* NbZrO4 [P-4m2, No. 115], tantalum replacing zirconium, 1/4 substitution: DFT-PBEsol cell length a 3.560 Å, lattice parameter c 5.032 Å, average nearest-neighbor distance at the 4-coordinate dopant site 1.933 Å, lattice volume change on a per-atom basis -0.438 %
* ordered Hf0.5Zr0.5O2 [I-4m2, No. 119]: DFT-r2SCAN cell length a 4.003 Å, lattice parameter c 10.62 Å